First-principles data

Crystal	Space group	System	Method	Remark	Substitution energy E_sub [eV]
Na3MgHP2O8	P-1	Ge substituting for P, 1 in 6	MACE-MPA-0 (machine-learned potential)	-	4.2
MoP	P3m1	antimony substitutional on molybdenum, 1 in 18	DFT-HSE06	doubtful: it includes the strain energy of another functional's geometry	5.8
chalcopyrite ZnSnSb2	-	hafnium substitutional on zinc, 1 in 8	DFT-r2SCAN	-	1.5
LaSc2Ga2	I4/mmm	niobium substitutional on scandium, 1 in 10	r2SCAN+SOC	doubtful: it includes the strain energy of another functional's geometry	0.9
Hf2Ni2GaBi	Fdd2	selenium substitutional on bismuth, 1 in 4	DFT-HSE06	doubtful: it includes the strain energy of another functional's geometry	-0.4
WO3	P4/nmm	Re substituting for W, 1 in 8	LAK	doubtful: it includes the strain energy of another functional's geometry	2.9
PbClBr	Pnma	indium substitutional on lead, 1 in 8	PET-OMat-S (machine-learned potential)	-	1.2
In2GaAl3As6	P1	silicon substitutional on gallium, 1 in 4	DFT-HSE06	doubtful	2.0